4H-SiC, phosphorus substituting for carbon complexed with vanadium substituting for silicon, 4H polytype, charge +1, Cs but nearly C3v symmetry, atom: the defect's P, with 3 Si and 1 V as neighbours by RPBE at r2SCAN's lattice -> single-atom (Einstein) wavenumber (stiffest axis, with all other atoms held) 440 cm-1
GaN (gallium nitride), beryllium substituting for gallium complexed with a missing nitrogen atom (BeGa–VN), charge +2, Cs symmetry, atom: the defect's Be, with 3 N as neighbours by r2SCAN meta-GGA -> single-atom (Einstein) wavenumber (stiffest axis, with all other atoms held) 690 cm-1, single-atom (Einstein) wavenumber (middle axis, with all other atoms held) 667 cm-1, single-atom (Einstein) wavenumber (softest axis, with all other atoms held) 540 cm-1
wurtzite ZnO [P63mc], Na on Zn's site next to a vacancy of O, charge -1, Cs symmetry, atom: the defect's Na, with 3 O as neighbours by HSE06 at r2SCAN's lattice -> single-atom (Einstein) wavenumber (stiffest axis, with all other atoms held) 292 cm-1
2H-WSe2 [No. 194], chlorine substituting for selenium complexed with chlorine substituting for selenium (ClSe–ClSe), 2H polytype, at the measured lattice, charge -1, C2v but nearly D3h symmetry, atom: one of the defect's two Cl, with 3 W as neighbours by r2SCAN meta-GGA -> single-atom (Einstein) wavenumber (stiffest axis, with all other atoms held) 227 cm-1, single-atom (Einstein) wavenumber (middle axis, with all other atoms held) 205 cm-1, single-atom (Einstein) wavenumber (softest axis, with all other atoms held) 190 cm-1
HfO2 (hafnium oxide) [No. 29], carbon substituting for oxygen complexed with silicon substituting for hafnium (CO–SiHf), charge -2, at a 4-fold site of O, C1 symmetry, atom: the defect's C, with 1 Si, 3 Hf and 3 O as neighbours by r2SCAN meta-GGA -> single-atom (Einstein) wavenumber (stiffest axis, with all other atoms held) 794 cm-1, single-atom (Einstein) wavenumber (middle axis, with all other atoms held) 625 cm-1, single-atom (Einstein) wavenumber (softest axis, with all other atoms held) 552 cm-1
cubic BN, beryllium substituting for boron complexed with interstitial hydrogen (Be_B–H_i), charge 0, Cs symmetry, atom: the defect's Be, with 1 H and 3 N as neighbours by r2SCAN meta-GGA -> single-atom (Einstein) wavenumber (stiffest axis, with all other atoms held) 1008 cm-1, single-atom (Einstein) wavenumber (middle axis, with all other atoms held) 936 cm-1, single-atom (Einstein) wavenumber (softest axis, with all other atoms held) 547 cm-1